Calculated properties

Calculations on a Ga atom (bonded to 4 O; to 5 O without the defect; 2.54 Å from the defect) at an O vacancy (charge 0; the missing O was bonded to 1 In, 2 Ga and 1 Zn; nearest metals Ga at 1.7 Å, Zn at 1.8 Å, In at 2.4 Å, Ga at 2.5 Å and Ga at 3.4 Å) in amorphous InGaZnO4 of low density (5.53 g/cm³) with DFT (r2SCAN) (remark: not checked against measurements; a learned potential made the glass; with the core hole its sign may differ) yield a Ga 1s binding energy shift in the initial-state approximation, relative to the Ga mean in the pristine film of -0.21 eV and a change in the atom's initial-state Ga 1s binding energy on introducing the defect of -0.13 eV.
Calculations on a Ga atom (bonded to 5 O; 2.54 Å from the defect) at interstitial H (charge -1; as a hydroxyl; nearest metals Ga at 2.4 Å, Ga at 2.4 Å, Ga at 2.5 Å, Ga at 2.8 Å and Ga at 3.2 Å) in amorphous Ga2O3 with DFT (r2SCAN) (remark: not checked against measurements; a learned potential made the glass; metals trap two of the electrons, and in HSE06 such forms are almost never as stable as charge +1; includes a lasting rearrangement of the glass; without the cell's charged background, about 0.2 eV higher per unit of positive charge; with the core hole its sign may differ) yield a Ga 1s binding energy shift in the initial-state approximation, relative to the Ga mean in the pristine film of 0.46 eV and a change in the atom's initial-state Ga 1s binding energy on introducing the defect of 0.11 eV.